1. Ru(0001) with 1 ML of H in fcc sites, surface Ru atom (bonded to 2 H and 9 Ru; level with the adsorbate-free surface's top heavy atom) beside reacted ClF3 (split into ClF2 (on Ru) and F (on Ru)), coverage 0.99 per nm²: r2SCAN on r2SCAN+rVV10 geometries (remark: other products may be lower) net Bader charge of the ruthenium atom in the ground state 0.17 e, Ru Bader charge (core-hole state, incl. hole charge) -0.15 e
2. bare RuAl(110), surface Ru atom (bonded to 6 Al and 4 Ru, and to Cl of the adsorbate; 0.1 Å above the adsorbate-free surface's top heavy atom; one of 2 alike) beside intact adsorbed SiCl4, coverage 1.00 per nm²: r2SCAN on r2SCAN+rVV10 geometries (remark: at best metastable, as a reacted form is lower) net Bader charge of the ruthenium atom in the ground state -1.66 e, Ru Bader charge (core-hole state, incl. hole charge) -1.49 e